First-principles data

compound & space group & case & theory & remark & result \\
\hline
AuCl₃Li₂ & #164 & cell parameters taken from In₂AuCl₃ & HSEsol & - & calculated smallest direct gap 2.486 eV \\
Cd₄SSeTe₂ & #6 & - & MACE-MPA-0 (machine-learned potential) & without LO-TO splitting & highest zone-center phonon frequency 235 cm⁻¹ \\